Simulation summary

Cd8S3Se3Te2 [P4mm]; rev-vdW-DF2; density of states within about 0.4 eV of the Fermi energy: 0.182 states/eV per atom
Ti3V3C2N4 [C2/m], +2.4% biaxial strain in the (001) plane; PBE; density of states within about 0.4 eV of the Fermi energy: 0.524 states/eV per atom; E(ε) − E(0): 17.59 meV per atom; average in-plane stress (tensile positive): 12.10 GPa
Pb4C3Ge [P63mc]; rev-vdW-DF2; density of states within about 0.4 eV of the Fermi energy: 0.245 states/eV per atom
WMoTe4 [P21/m], +3% shear strain between [010] and [001]; PBE+D3(BJ); density of states within about 0.4 eV of the Fermi energy: 0.336 states/eV per atom; E(ε) − E(0): 2.890 meV per atom; shearing stress: 1.248 GPa
zirconium aluminum niobium nitride (ZrAl4Nb3N8) [R3m], pressure: 10 GPa; LDA; density of states within about 0.4 eV of the Fermi energy: 0.251 states/eV per atom
nickel copper antimonide (NiCu8Sb3) [I-4m2]; PBEsol; density of states within about 0.4 eV of the Fermi energy: 0.373 states/eV per atom
VSeO5 [Pnma], at the lattice parameters of SnSeO5; PBE (remark: doubtful); density of states within about 0.4 eV of the Fermi energy: 0.237 states/eV per atom; spin polarisation near the Fermi level: 93.52 %
ZrNi4As2 [P42/mnm], -2% biaxial strain in the (001) plane; LDA; density of states within about 0.4 eV of the Fermi energy: 0.692 states/eV per atom
intermetallic LaIn6 [P4/nbm], under uniaxial strain of +1.5% in the [100] direction; WC; density of states within about 0.4 eV of the Fermi energy: 0.275 states/eV per atom
ScMnCo [Amm2], +2% biaxial strain in the (100) plane; r²SCAN+rVV10; density of states within about 0.4 eV of the Fermi energy: 0.777 states/eV per atom; spin polarisation near the Fermi level: -21.38 %; maximum spin magnetic moment on a single atom: 3.088 μB
Zr5TiN6 [C2/m], +4.5% uniaxial strain along [001], other dimensions held; PBEsol; density of states within about 0.4 eV of the Fermi energy: 0.374 states/eV per atom; E(ε) − E(0): 30.42 meV per atom; axial stress under uniaxial loading (tensile positive): 18.34 GPa
In2B4N3Sb3 [P3m1]; rVV10; density of states within about 0.4 eV of the Fermi energy: 0.213 states/eV per atom
manganese iridium rhodium silicide (Mn4Ir3RhSi4) [Pm], under uniaxial strain of -2.4% in the [010] direction; PBEsol; density of states within about 0.4 eV of the Fermi energy: 0.530 states/eV per atom; spin polarisation near the Fermi level: -16.79 %; maximum spin magnetic moment on a single atom: 3.339 μB
Ti4V4CN7 [Amm2]; PBEsol; density of states within about 0.4 eV of the Fermi energy: 0.595 states/eV per atom; spin polarisation near the Fermi level: 12.71 %
Sn3Si3C4Ge2 [P3m1], uniaxially strained by -4.5% along [1-100], zero transverse strain; rev-vdW-DF2; density of states within about 0.4 eV of the Fermi energy: 0.156 states/eV per atom; E(ε) − E(0): 20.06 meV per atom; axial stress under uniaxial loading (tensile positive): -8.264 GPa
Zn3Cu2O4Cl2 [I4/mmm]; rev-vdW-DF2; density of states within about 0.4 eV of the Fermi energy: 0.174 states/eV per atom
niobium molybdenum selenide (NbMo3Se8) [Pmm2], under uniaxial strain of -1.5% in the [001] direction; r²SCAN+D3(BJ); density of states within about 0.4 eV of the Fermi energy: 0.257 states/eV per atom; E(ε) − E(0): 2.507 meV per atom; axial stress under uniaxial loading (tensile positive): -2.457 GPa
silver manganese arsenide (Ag7MnAs4) [P-42m], pressure: 1 GPa; PBEsol; density of states within about 0.4 eV of the Fermi energy: 0.336 states/eV per atom; spin polarisation near the Fermi level: 21.70 %; maximum spin magnetic moment on a single atom: 3.129 μB
AlB5N6 [P3m1]; PBE+D3(BJ); density of states within about 0.4 eV of the Fermi energy: 0.119 states/eV per atom
Ti3Nb3C4Si2 [P3m1]; r2SCAN; density of states within about 0.4 eV of the Fermi energy: 0.380 states/eV per atom
tantalum molybdenum carbide (Ta5MoC6) [C2/m]; PBEsol; density of states within about 0.4 eV of the Fermi energy: 0.348 states/eV per atom
nickel cobalt selenide (NiCo2Se4) [Fd-3m]; PBEsol; density of states within about 0.4 eV of the Fermi energy: 0.501 states/eV per atom
ScAsGa4Al2N8 [I-4m2], on the lattice of ScInGa4Al2N8; PBEsol; density of states within about 0.4 eV of the Fermi energy: 0.084 states/eV per atom
Sr4RhSbO8 [C2/m], +2.25% uniaxial strain along [010], other dimensions held; PBEsol (remark: doubtful); density of states within about 0.4 eV of the Fermi energy: 0.141 states/eV per atom
B6N5P [Cm]; rev-vdW-DF2 (remark: doubtful); density of states within about 0.4 eV of the Fermi energy: 0.110 states/eV per atom
hafnium carbide (Hf6C5) [C2/m], (001) biaxial strain, ε = +1.6%; LDA; density of states within about 0.4 eV of the Fermi energy: 0.236 states/eV per atom; E(ε) − E(0): 10.07 meV per atom; average in-plane stress (tensile positive): 7.384 GPa
intermetallic LuAu3Al7 [R-3c]; r2SCAN; density of states within about 0.4 eV of the Fermi energy: 0.178 states/eV per atom
iron nickel oxide (FeNi2O4) [Fd-3m], -2.25% biaxial strain in (001), no Poisson relaxation; revPBE (remark: doubtful); density of states within about 0.4 eV of the Fermi energy: 0.706 states/eV per atom
SnSi5C4Ge2 [P3m1]; PBE; density of states within about 0.4 eV of the Fermi energy: 0.165 states/eV per atom
niobium molybdenum sulfide (NbMoS4) [P-3m1]; GFN1-xTB (tight binding) (remark: doubtful: it relaxed to a cell whose proportions differ from the given one's by over 8%); density of states within about 0.4 eV of the Fermi energy: 0.462 states/eV per atom
yttrium barium copper oxide (YBa2Cu3O7) [Pmmm], (010) biaxial strain, ε = -1.5%; PBEsol; density of states within about 0.4 eV of the Fermi energy: 0.327 states/eV per atom; E(ε) − E(0): 3.870 meV per atom; average in-plane stress (tensile positive): -3.079 GPa
δ-MoN [P63mc]; PBEsol (remark: doubtful: the average over energy may be far from the value at the Fermi level itself, and can even change the other way); density of states within about 0.4 eV of the Fermi energy: 0.402 states/eV per atom